Compound  Case  Method  Remark  Mean energy of the minority-spin Tc d level in the conduction band above the valence band edge [eV]  Bottom of the minority-spin Tc d level in the conduction band above the valence band edge [eV]  Upper edge of the minority-spin Tc d resonance in the conduction band relative to the VBM [eV]  Occupied fraction of the Tc d-derived minority-spin level inside the conduction band [%]  Percentage of the minority-spin Tc d level in the conduction band residing on the Tc atom [%]
2H-MoS2 (P63/mmc) with a substitutional Tc_Mo density of 7.7×10²⁰ cm⁻³ (4.17% of the Mo sublattice)  bulk layered crystal, periodic neutral dopants, undoped r2SCAN+rVV10 lattice, site symmetry mm2, no SOC  TASK on r²SCAN+rVV10 geometries  not checked against measurements; another form is close in energy, and other methods may prefer it  1.37  1.24  1.50  0.0  28